DFT results

Crystal, Symmetry, Functional, Remark, Total magnetic moment per atom [μB per atom]
InGeTe, R-3m, r2SCAN+rVV10, -, 0.0
Nd2SrTe4, I-42d, PBE, 4f moments left out, 0.0
ScAuGe, P-62m, r²SCAN, -, 0.0
ordered Cs0.75Rb0.25Sn, P2_1/m, r²SCAN, -, 0.0
Cu2LuGdGe2, P3m1, r²SCAN, -, 0.0
Ag2BaGeS4, I-42m, HSE06, -, 0.0
ZnBaSi, P6_3/mmc, PBE, -, 0.0
KPF6, Fm-3m, r2SCAN0, -, 0.0